DFT results

osmium monosilicide (OsSi) (Pm-3m) by PBEsol + non-self-consistent spin-orbit coupling on rescaled r2SCAN geometries (remark: not checked against measurements) => area-normalized bulk ballistic conductance G_bal/A along [010] at 300 K 0.355 ×10¹⁵ S/m²
Ti (P63/mmc) by RPBE on rescaled r2SCAN geometries (remark: not checked against measurements) => area-normalized bulk ballistic conductance G_bal/A along [11-2-3] at 300 K 0.670 ×10¹⁵ S/m²